Simulation summary

[MACE-MPA-0 (machine-learned potential)] triclinic vanadium dioxide (100) (P-1), 4.6 Å thick film: γ_surf = 0.9 J m⁻²
[r2SCAN] orthorhombic HgP2 (100) (Pna2_1), 9.8 Å thick film: γ_surf = 0.4 J m⁻²
[PBEsol] orthorhombic Y3Ni2Si2 (100) (Immm), 6.0 Å thick film: γ_surf = 1.6 J m⁻²
[PET-OMat-S (machine-learned potential)] tetragonal Cu2Al (001) (I4_1/amd), 22.2 Å thick film: γ_surf = 1.4 J m⁻²
[HSE06] tetragonal Rh2CoSb (100), 7.9 Å thick film (remark: doubtful: it includes the strain energy of another functional's geometry): γ_surf = 1.7 J m⁻²
[rev-vdW-DF2] rhombohedral CaAu2Al (11-20) (R-3m), 4.5 Å thick film (remark: doubtful: it includes the strain energy of another functional's geometry): γ_surf = 1.0 J m⁻²
[r2SCAN] cubic Y2PdGa (110) (Fm-3m), 9.9 Å thick film: γ_surf = 1.0 J m⁻²
[HSE06] rhombohedral ScInSe2 (11-20) (R3m), 7.6 Å thick film: γ_surf = 0.4 J m⁻²
[optB88-vdW] monoclinic LaRhSi2 (010) (P2_1/m), 8.2 Å thick film (remark: doubtful: it includes the strain energy of another functional's geometry): γ_surf = 1.3 J m⁻²
[HSE06] CsZnBr3 (C2/m), (110) surface, 7.7 Å film: γ_surf = 0.1 J m⁻²
[HSE06] monoclinic Ba4AgGe (001) (C2/c), 9.2 Å thick film (remark: doubtful: it includes the strain energy of another functional's geometry): γ_surf = 0.4 J m⁻²
[HSE06] A15 molybdenum (001), 10.6 Å thick film (remark: doubtful: it includes the strain energy of another functional's geometry): γ_surf = 3.2 J m⁻²; vs experimental value: Mo (bcc, Im-3m): mean surface energy = 2.2 J/m²